DFT results

| compound | space group | system | functional | remark | result |
|---|---|---|---|---|---|
| w-aluminium nitride | - | Mn substitutional on Al, total spin moment of 3 μB in the +1 charge state and 4 μB in the 0 charge state | DD-r2SCAN | such values missed their lab check | emission width at 0 K (electron capture at charge +1) 0.65 eV; emission width at 0 K (hole capture at charge 0) 0.54 eV |
| monoclinic zirconium(IV) oxide | P21/c | As substitutional on O, oxygen site having 3 zirconium neighbours, mean distance 2.09 Å, excess of spin-up over spin-down worth 1 μB at charge +6 and 0 μB at charge +5, charge +5 relaxed to a metastable form | HISS | it has rearranged away from the named sites; one charge is never the lowest (negative U); an unsure charge correction; such values missed their lab check | emission width at 0 K (electron capture at charge +6) 0.61 eV |